According to PET-OMAD-S (machine-learned potential), AlGa3P2Sb2 [#160] (-1.2% axial strain in the [11-20] direction) (remark: without LO-TO splitting) has an ω_max(Γ) of 415 cm^-1. At the DFT-HSE06 level, Y4Ti4Si3Ge [I4mm] shows an enthalpy of formation of -0.75 eV atom⁻¹. According to SG4, Ti2Pt2NiCuAl2 [P-4m2] has an average volume per atom of 13.9 Å^3/atom. At the DFT-PBEsol level, T-yttrium niobate shows a relative permittivity εr (electronic contribution, averaged over directions) of 4.863, an isotropically averaged refractive index n(λ → ∞) of 2.205 and a signed birefringence (nε − nω) of -0.065. At the PET-OMat-S (machine-learned potential) level, In2RhPd [#123] shows a bulk modulus of 126 GPa. According to rev-vdW-DF2, dinickel boride [#140] (biaxially strained by +2% in the (001) plane, cell otherwise fixed) has a calculated VBM–CBM gap of 0.00 eV. In experiments on unstrained Ni2B (I4/mcm), the band gap is 0 eV (metallic, no gap). At the PBEsol+D3(BJ) level, Bi3In2Ga3Sb2 [#5] shows a D(E) averaged from about 0.4 eV below to about 0.4 eV above EF of 0.079 states/eV per atom. According to r2SCAN+D3(BJ), SnAl3 [#221] (remark: doubtful) has a mean carrier speed at the Fermi energy of 11.14 10⁵ m/s.